Simulation summary

With PBEsol on HSE06 geometries, we obtain for the carbon–lanthanum complex (CAl–LaAl) in α-alumina [R-3c] (charge +2, spin 1/2, about C1 symmetry, nucleus: Al with 5 O at 1.79 to 1.97 Å, 2.69 Å from the atom with the most spin) an aluminum-27 nuclear quadrupole coupling eQV_zz/h of 6.75 MHz and an integrated spin magnetization in the atom's Voronoi volume of -0.002 electrons.

With HSE06, we obtain for near-interface N vacancy in HfO2/GaN(0001) (1.5-Å depth in GaN relative to interface 1, (0001) (Ga-polar) GaN face adjoining HfO2, bonded to 4 Ga atoms) (remark: one site in one model; one charge is only metastable; the defect moves or rebonds away from this site; includes a wider rearrangement of the stack; this method missed its lab check) a trap energy E_T − E_V for the +1/-1 transition, with respect to the a-HfO2 valence band of 4.74 eV and a trap depth below the conduction band of amorphous HfO2, +1/-1 transition of 0.82 eV.

With HSE06 on r²SCAN geometries, we obtain for an In atom (bonded to 5 O; 2.68 Å from the defect) at interstitial H (charge +1; as a hydroxyl; nearest metals In at 2.6 Å, In at 2.7 Å, In at 2.8 Å, In at 2.9 Å and In at 2.9 Å) in amorphous form of In2O3 (remark: such values missed their lab check, which had only other elements; a learned potential made the glass) a ¹¹⁵In nuclear quadrupole coupling constant (C_Q) of -127 MHz.

Calculations on a free-standing (-111) film of 6 cation layers cut from monoclinic (P21/c) HfO2 (with 2 H2O taken up on each face, doped with 2 Gd for Hf and 1 O vacancy per 44 Å² cell, dopants in the outermost cation layer) with r²SCAN+rVV10 (remark: not checked against measurements; sensitive to the arrangement of H; the k-mesh can miss a band edge; 4f levels left out) yield an ionization energy of the surface near the dopants of 5.07 eV, an ionization energy at the surface far from the dopants of 6.55 eV, a χ (dopant-side surface) of 0.78 eV, an electron affinity of the far surface of 2.26 eV and a calculated E_g (counting any surface states) of 4.29 eV.

Calculations on interstitial O at the interfaces of SiO2 with both polar surfaces of 4H-SiC (2.2 Å into the 4H-SiC from interface 2, the C face, (000-1), of 4H-SiC against SiO2, bonded to 3 Si at charge +2, bonded to 1 C + 2 Si at charge -2) with HSE06 (remark: one site in one model; includes a wider rearrangement of the stack; involves a charge that breaks a bond of the interface's own; the defect moves or rebonds away from this site; its depth differs with its charge; this method missed its lab check; includes rebonding) yield a vertical +2-to-+1 level measured from the valence band maximum of 4H-SiC of 1.99 eV, an E(q = +1, geometry of q = +2) − E(q = +1, relaxed geometry) of 1.09 eV, a vertical +1-to-+2 level measured from the valence band maximum of 4H-SiC of 0.16 eV, an E(q = +2, geometry of q = +1) − E(q = +2, relaxed geometry) of 0.74 eV and a mass-weighted distortion ΔQ (+2/+1) of 10.7 amu^½ Å.

Calculations on the reaction Si-O + HCl → Si-Cl + H-O of one molecule with one Si-O bond in bond-switching model of amorphous SiO2 at normal density (mean from a sample of 3 typical bonds) with r²SCAN+rVV10 (remark: barely checked against measurements; the glass is a bond-switching model; probably about 0.2 eV too low, to judge by coupled cluster on molecules; at some sites the attacked bond doesn't fully break) yield a TS energy (relative to the isolated molecule and bare glass) of 1.79 eV and an activation energy E_a from the lowest-energy pre-reaction state at the bond of 1.82 eV.

With r²SCAN with a full core hole, we obtain for a hydroxyl's O at interstitial H (charge +1) in a-InGaZnO4 (cooling rate 270 K/ps) (remark: such values missed their lab check; a learned potential made the glass; some sites include a lasting rearrangement of the glass) a centre of gravity of the oxygen K-edge absorption spectrum in the range 528–548 eV (broadened by 1 eV, calibrated to the experimental ZnO peak), mean for the 7 sites with 2 In and 1 Zn nearest neighbours of 539.26 eV, a centre of gravity of the oxygen K-edge absorption spectrum in the range 528–548 eV (broadened by 1 eV, calibrated to the experimental ZnO peak), mean for the 4 sites with 1 In and 1 Ga nearest neighbours of 539.33 eV, a site-averaged O K-edge XANES centroid for O coordinated by 1 In + 1 Ga + 1 Zn (6 sites, range 528–548 eV, broadening 1 eV, aligned to the experimental ZnO peak) of 539.61 eV, a centre of gravity of the oxygen K-edge absorption spectrum in the range 528–548 eV (broadened by 1 eV, calibrated to the experimental ZnO peak), mean for the 6 sites with 1 In and 2 Zn nearest neighbours of 539.39 eV, a mean shift of the O K-edge absorption onset relative to the same atom in the defect-free structure (36 sites) of 1.88 eV and a shift of the O K-edge absorption threshold with respect to the same atom in the absence of the defect, minimum across 36 sites of 1.22 eV.

Calculations on the insertion channel of the gas-phase SiF2 + Pt(CH3)2(CO)2 reaction leading to Pt(SiF2CH3)(CH3)(CO)2 with ωB97X-D3(BJ) yield a length of the first reactant's platinum–carbon bond undergoing reaction of 2.09 Å, a Mayer bond index for the Pt-C bond that reacts in the first reactant of 0.88 and a first reactant's Hirshfeld charge on platinum of 0.27 e.

Calculations on the reaction O-H* + TiF4 → O-TiF3* + HF (first ligand exchange) on hydroxylated monoclinic HfO2(-111) surface bearing 2.3 terminal OH and 2.3 bridging OH per nm² (calculated in a cell of 1.31 square nanometers) with r²SCAN+rVV10 yield a new Ti-O bond length in the product of 1.73 Å.

Calculations on Re_3 on Si(111) terminated with 1 ML CH3, counted as one CH3 per top Si atom (lowest in energy among the heaped or upright isomers) with r²SCAN+rVV10 yield a min. d(Re–Re), intracluster of 2.13 Å, a d_min(H_surf) of 2.05 Å, a q_B(cluster) of 0.02 e, a sum of the Hirshfeld spin moments of the cluster atoms of 1.0 Bohr magnetons and a binding energy of the cluster to the surface, relative to the free cluster in the same frozen geometry (positive if bound) of 0.94 eV.

Calculations on gaseous Fe(CO)3(PF3) (name: tricarbonyl(trifluorophosphine)iron) with binary-encounter-Bethe (BEB) theory on G0W0 levels//ωB97X-D3(BJ) (remark: not checked against measurements; a ground state's spin is unsure) yield a maximum total electron-impact ionization cross section of 18.8 Å² and an energy of the electron-impact ionisation cross-section maximum of 104 eV.

Calculations on an N vacancy near the interface of SiO2 on Si3N4 (model 2) (d = 4.9 Å from interface 2 into a-Si3N4, local coordination 3 × Si) with HISS (remark: one site in one model; its rebonding leaves an atom further out short of a bond; the same calculation in HSE06 missed its lab check) yield a trap energy E_T − E_V for the +3/+1 transition, with respect to the a-Si3N4 valence band of 1.72 eV.

Calculations on an In atom (bonded to 6 O; 2.26 Å from the defect) at an O vacancy holding one H (charge -1; as H on metal; the missing O was bonded to 1 In, 2 Ga and 1 Zn; nearest metals Ga at 1.7 Å, Zn at 2.1 Å, In at 2.3 Å, Ga at 2.6 Å and Ga at 3.4 Å) in amorphous InGaZnO_x (In/Ga/Zn molar ratio 1/4/1) with r2SCAN (remark: such values missed their lab check, which had only other elements; a learned potential made the glass; metals trap two of the electrons, and in HSE06 such forms are almost never as stable as charge +1; includes a lasting rearrangement of the glass) yield a ¹¹⁵In nuclear quadrupole coupling constant (C_Q) of 150 MHz and a η (EFG) of 0.64.

Calculations on a nitrogen substitutional on oxygen (NO) in monoclinic zirconia [P21/c] (O site surrounded by 3 Zr atoms averaging 2.09 Å away, m_tot(q = +4) = 1 μB, m_tot(q = +3) = 0 μB, q = +3 not in its ground-state configuration) with HISS (remark: it has rearranged away from the named sites; one charge is never the lowest (negative U); this method missed its lab check) yield a transition level ε(4+/3+) measured from the VBM of 2.42 eV and a transition level ε(4+/3+) measured down from the CBM of 3.72 eV.

With harmonic transition-state theory on r²SCAN+rVV10//rev-vdW-DF2, we obtain for the reaction Al(C2H5)2(dmap)* → Al(C2H5)(dmap)* + C2H5* on Al/Cu-terminated η2-CuAl(001) (axes b < c < a) (dmap: 1-dimethylamino-2-propoxide) (remark: the same calculation in rev-vdW-DF2 missed its lab check on barriers; the barrier may be too low, as DFT didn't follow the whole path; the barrier may be far too high, as the path may not begin at the reactant's lowest pose) a decadic logarithm of the forward rate coefficient in s⁻¹ at 200 °C of 6.7, a decadic logarithm of the forward rate coefficient in s⁻¹ at 300 °C of 7.9, a decadic logarithm of the forward rate coefficient in s⁻¹ at 400 °C of 8.7, a common logarithm of the rate constant of the back reaction in s⁻¹ per site, at 300 °C and unit coverages of 6.4 and a log10 of the reactive sticking probability at 300 °C of 0.0.

Calculations on a nickel substitutional on lanthanum (NiLa) in hexagonal lanthanum oxide (charge 0, spin 3/2, about C3v symmetry, nucleus: O with 1 Ni at 1.94 Å and 3 La at 2.35 Å, 1.94 Å from the atom with the most spin) with HSE06 yield an oxygen-17 hyperfine interaction tensor eigenvalue closest to zero of -9.13 MHz, an intermediate-magnitude principal value of the ¹⁷O hyperfine tensor of -9.13 MHz, a principal component of A(¹⁷O) with the largest absolute value of -34.0 MHz and a core-polarization contribution to the ¹⁷O isotropic hyperfine coupling constant of 7.65 MHz.